Simulation summary

Formula, Symmetry, Functional, Result
Al3Ni2, "I4/mmm, tetragonal", rSCAN, density of states within about 0.2 eV of the Fermi energy 0.248 states/eV per atom
Sn2InNi3, "Cmmm, orthorhombic", HISS, cell volume per atom 16.7 A^3/atom